Computed values

gaseous InMe(NH3)⁺, doublet, cation of: ammine(methyl)indium by ωB97X-D3(BJ) -> zero-point energy correction 1.983 eV
gaseous GeEt3, name: triethylgermanium by ωB97X-D3(BJ) -> zero-point energy correction 5.362 eV
gaseous InCl2(NMe2)⁻, doublet, anion of: dichloro(dimethylamido)indium by ωB97X-D3(BJ) -> zero-point energy correction 2.249 eV
gaseous TiO(OH)⁻, triplet, anion of: hydroxooxotitanium by ωB97X-D3(BJ) (remark: a ground state's spin is unsure) -> zero-point energy correction 0.395 eV
gaseous SeI3, name: selenium triiodide by ωB97X-D3(BJ) -> zero-point energy correction 0.045 eV
gaseous SiH2Cl⁻, singlet, anion of: chlorosilyl radical by ωB97X-D3(BJ) -> zero-point energy correction 0.416 eV
gaseous NiCl⁺, triplet, cation of: nickel monochloride by ωB97X-D3(BJ) -> zero-point energy correction 0.030 eV, harmonic frequency 478 cm-1
gaseous MoCp(CO)(NO)⁻, doublet, anion of: carbonyl(cyclopentadienyl)(nitrosyl)molybdenum by ωB97X-D3(BJ) -> zero-point energy correction 2.702 eV
gaseous GaCp, name: (cyclopentadienyl)gallium by ωB97X-D3(BJ) -> zero-point energy correction 2.277 eV
gaseous SiH3(CF3)⁺, doublet, cation of: (trifluoromethyl)silane by ωB97X-D3(BJ) (remark: the ion is at best metastable) -> zero-point energy correction 1.032 eV, lowest normal-mode frequency (harmonic) 38 cm-1, highest normal-mode frequency (harmonic) 2351 cm-1
gaseous Hf(EtCp), name: (ethylcyclopentadienyl)hafnium by ωB97X-D3(BJ) -> zero-point energy correction 3.833 eV
gaseous VO(OMe)⁺, doublet, cation of: methoxooxovanadium by ωB97X-D3(BJ) -> zero-point energy correction 1.228 eV, lowest normal-mode frequency (harmonic) 93 cm-1, highest normal-mode frequency (harmonic) 3191 cm-1